Simulation summary

Calculations on the reaction CH3O3S* + H2O → MeSO3H + OH* at a full inhibitor layer of methanesulfonic acid (bound by MeSO3H + NH2* → CH3SO3* + NH3; 3.4 per nm²) on amorphous Si3N4 with 4.3 NH2 and 4.3 NH per nm² (1.16 nm² cell) with optB88-vdW//r2SCAN+rVV10 (remark: r2SCAN+rVV10 missed its lab check on layers' densities and losses; its edge-sharing tetrahedra may be unusually reactive; one patch of a glass that a learned potential made; the slab has a lower form) yield an Ea from the adsorbed state of 1.70 eV, a transition-state energy relative to the separated reactants of 1.09 eV, a reaction energy from the separated reactants to the adsorbed products of -0.51 eV, an E(separated products) − E(separated reactants) of 0.84 eV, a ΔEr for non-interacting reactants going to non-interacting products, with the surface annealed of 0.68 eV and a desorption energy of the gaseous by-product of 1.36 eV. With DFT (r2SCAN), we obtain for Hf0.5Zr0.5O2:Y,Nb (12.5 and 12.5 cat%, respectively) in the monoclinic P21/c phase (fully relaxed Hf12Zr12Y4Nb4O64 supercell, one special quasi-random structure) a tr(ε^S)/3 (static, relative) of 20.5, a minimum principal static dielectric constant (clamped, constant strain) of 16.6, an intermediate principal low-frequency dielectric constant at constant strain, ionic plus electronic of 21.4 and a highest principal component of the static clamped-strain permittivity of 23.6. With DFT (PBEsol), we obtain for interstitial-type O defect in an electrode/dielectric/electrode stack of Pt(111) and amorphous ZrO2 (d = 0.9 Å from the electrode's outermost plane, interface 2, 9.9×10¹³ cm^-2) (remark: one site in one model; not checked against measurements) an E_f(EF,electrode) relative to molecular O2 of -1.37 eV. Calculations on the gas-phase dissociation RuCl2(OH)⁺ → RuCl(OH)⁺ + Cl with ωB97M-V//ωB97X-D3(BJ) (remark: not checked against measurements) yield a dissociation energy D_0 of 2.49 eV.